First-principles data

Crystal	Space group	System	Theory	Remark	Result
Ti$_2$Zr	P6/mmm	-	DFT-r2SCAN	-	atomic volume 19.6 Å3/atom
Al$_2$CO (aluminium monoxycarbide)	Pmc2$_1$	-	DFT-r2SCAN	-	DOS effective mass of electrons m$_{de}$ 0.35 m₀; effective electron mass m$_n$* in the direction of lowest mass 0.27 m₀; largest principal value of the conduction-band effective mass tensor 0.44 m₀; energy of the next band above the CBM at the same k-point, relative to the CBM 0.63 eV; density of states effective mass of holes m$_{dh}$ 2.76 m₀; smallest principal effective mass of holes 0.30 m₀
K$_3$SbTe$_3$	P2$_1$3	-	r2SCAN+rVV10	without LO-TO splitting	top zone-centre optical mode 171 cm^-1
Pd$_4$CsP$_3$	P4/mmm	-	phonons alone in PBEsol, at 300 K	-	electron λ$_{mfp}$(300 K) 3.8 nm
InScRb$_2$O$_4$	R-3m	-	DFT-r2SCAN	-	atomic volume 15.1 Å3/atom
Be2BrF3	P21	-	DFT-r2SCAN	-	atomic volume 14.5 Å3/atom
SrNa$_8$P	P4/nmm	-	a learned potential, on a structure that the potential relaxed and DFT didn't	-	equilibrium volume V$_0$ from ML force field relaxation only (no DFT relaxation) 36.45 Å3/atom; MLIP formation energy (MLIP-relaxed structure, no DFT relaxation) -0.187 eV/atom; MLIP energy above competing phases (MLIP-relaxed structure, no DFT relaxation) 98 meV atom⁻¹
AlGaPt	P4/nmm	-	DFT-r2SCAN	-	atomic volume 17.2 Å3/atom
CaCu3Co4O12	Im-3	-	r2SCAN+U	-	calculated energy gap 0.00 eV
Cs2Zr3O7	P-421m	-	r2SCAN+rVV10	-	formation energy per atom -3.03 eV/atom
V$_4$Tl$_{12}$As$_2$O$_{21}$	P-31m	-	DFT-r2SCAN	-	DOS effective mass of electrons m$_{de}$ 5.25 m₀; effective electron mass m$_n$* in the direction of lowest mass 2.76 m₀; largest principal value of the conduction-band effective mass tensor 6.33 m₀; energy of the next band above the CBM at the same k-point, relative to the CBM 0.00 eV; density of states effective mass of holes m$_{dh}$ 1.04 m₀; smallest principal effective mass of holes 0.88 m₀
2H delafossite CoCuO$_2$	-	-	DFT-r2SCAN	-	density 6.56 g cm⁻³; ΔE vs. competing phases -60 meV atom⁻¹; energy of cohesion 4.69 eV/atom
SrIF (strontium fluoride iodide)	P4/nmm	-	DFT-HSE06	-	calculated smallest direct band-gap energy E$_g$,dir 5.53 eV
BaMgNi4P4	P4/mmm	-	DFT-r2SCAN	-	atomic volume 15.7 Å3/atom
CdLiNaO$_2$	P3m1	-	DFT-r2SCAN	-	high-frequency dielectric constant ε$_∞$ (r2SCAN) 3.87
TiMgRb$_2$O$_4$	Cmc2$_1$	-	a learned potential, which relaxed it where DFT didn't	-	volume V from ML-potential-only geometry optimization 18.10 Å3/atom; formation energy of the structure optimised solely with a machine-learnt potential -2.663 eV/atom; energy above hull after MLIP-only relaxation 83 meV atom⁻¹
BaCs$_3$F$_5$	Amm2	-	DFT-r2SCAN	-	net magnetic moment μ 0.00 μ_B/atom
BiI$_3$ (bismuth iodide)	Imm2	-	r2SCAN+rVV10	-	net magnetic moment μ 0.00 μ_B/atom
LaRh6Be4	P-6m2	-	DFT-r2SCAN	-	density 9.02 g cm⁻³; ΔE vs. competing phases 216 meV atom⁻¹; energy of cohesion 5.15 eV/atom; density of states at the Fermi level 0.82 per eV per atom
TaNa$_2$AsO$_6$	Fm-3m	-	DFT-HSE06	-	calculated smallest direct band-gap energy E$_g$,dir 4.60 eV; calculated band gap in the presence of spin-orbit coupling 4.56 eV
Li3Ca4RhN4	Cmmm	-	DFT-r2SCAN	-	phonon-limited resistivity at 300 K along the most conductive direction (r2SCAN) 4.26 uOhm cm; r2SCAN electrical resistivity anisotropy ratio (max/min) 88.17; phonon-limited resistivity at 77 K from the Ziman formula (r2SCAN) 1.02 uOhm cm; temperature coefficient of the phonon-limited resistivity at 300 K 0.471 % per K; Drude mean free time of electrons at 300 K from the r2SCAN functional 45.1 fs; ħω_p (r²SCAN) 2.97 eV
beta-indium monochloride	Cmcm	gap: HSE06, wavelength: 589, thickness: 500	r2SCAN+rVV10 with independent particles and HSE06's gap, where absorption reaches 1 per μm	by direct transitions alone, 0.09 eV above the indirect gap	photon energy at which the absorption coefficient reaches 1 μm⁻¹ 2.41 eV
PtW	P4/mmm	-	DFT-r2SCAN	-	atomic volume 15.3 Å3/atom
SrBa$_2$OI$_4$	P-1	-	DFT-r2SCAN	-	calculated smallest direct band-gap energy E$_g$,dir 3.98 eV